First-principles data

r²SCAN+rVV10 predicts that a neutral Ag-site vacancy (V_Ag) in ordered AgTe0.5Se1.5 [Cc] (Ag-rich) has an E_f of 0.36 eV.
a hydrogen-like model (on r²SCAN's band mass) predicts that C incorporated on the P sublattice (C_P) in ZnAlPSe [R3m] (remark: a hydrogen-like estimate) has an acceptor transition level of the defect above the valence band maximum (HSE06) of 0.09 eV and a HSE06 ionization energy of the deepest defect level, measured from the nearer band edge of 0.09 eV.
HSE gives BaGa4O7 [C2/c] a calculated smallest valence-to-conduction band separation at the same k-point of 4.25 eV.
r²SCAN gives NbAu2 (10-12) [P6/mmm] a specific surface energy of 1.66 J/m2.
r²SCAN gives SrMg4Pd2 [P42/mnm] a net spin moment of 0.00 μB per atom.
r²SCAN predicts that Ge2Se3 [R-3m] has a volume of 22.9 Å3/atom.
r²SCAN predicts that P at an interstitial site (P_i) in Nb3SiC [Cmcm] has a change in the cell's net magnetic moment due to a single phosphorus interstitial of 0.00 Bohr magnetons.
HSE gives As2Te2S [P21/c] a calculated VBM–CBM gap of 1.54 eV.
HSE predicts that K2CuNbSe4 [Fddd] has a calculated VBM–CBM gap of 2.53 eV.
r²SCAN predicts that Sc3AsN [Cmcm] has a formation energy per atom of -1.50 eV atom⁻¹.
r²SCAN predicts that the (10-17) surface of HoSc2Fe9 [R-3m] has a specific surface energy of 2.08 J/m2.
PBEsol+U+V predicts that Ba2NbVO6 [I4/mmm] (element: V) has a mean U_LR of 6.22 eV, a mean linear-response V (metal–ligand) of 1.35 eV and a d-projected weight at the valence-band maximum (VBM) within PBEsol+U+V of 30 %.
r²SCAN predicts that N at an interstitial site (N_i) in Pd9Si2 [Pnma] has a binding energy (BE) of one additional N atom of -1.95 eV, an excess volume of the cell with one added N atom over the pristine cell of 8.3 Å³ and a change in the cell's net magnetic moment due to a single nitrogen interstitial of 0.00 Bohr magnetons.
the study of doping limits (r²SCAN, against HSE06's band edges) gives zinc-blende BP [F-43m] an n-type pinning energy below the CBM of -1.006 eV and a p-type pinning level E_pin − E_VBM of -0.94 eV.
HSE predicts that La2Ga4O9 [Pbam] has a calculated smallest valence-to-conduction band separation at the same k-point of 4.59 eV.
r²SCANh predicts that Ta3GaC2 [P63/mmc] has a ρ_calc of 13.50 g/cm3 and an E_compound − E_competing phases of -11 meV per atom.
r²SCAN predicts that Li2SrMg10 (111) [Fmmm] has a specific surface energy of 0.66 J/m2.
RPBE gives the (100) surface of rock-salt TiN [Fm-3m] an energy of nitrogen adsorption with the revised Perdew–Burke–Ernzerhof (RPBE) functional of 1.32 eV.
r²SCAN+rVV10 predicts that TaMoN [P4/nmm] has a formation energy per atom of -0.94 eV atom⁻¹.
RPBE gives Sc3SiTe2 (131) [C2/m] a non-dissociative NH3 adsorption energy with the RPBE functional of -0.76 eV.
r²SCANh predicts that AuIrTe4 [P2/m] has a volume of 27.4 Å3/atom.
r²SCAN+rVV10 gives perovskite YVO3 (121) [Pnma] a specific surface energy of 1.70 J/m2.
r²SCAN+rVV10, without spin-orbit coupling, over all directions predicts that Ba2CaTi3O9 [P4/mmm] has an electron effective mass of 0.71 m₀.
r²SCAN predicts that Hf2MoHg [Fm-3m] has a net spin moment of 0.00 μB per atom.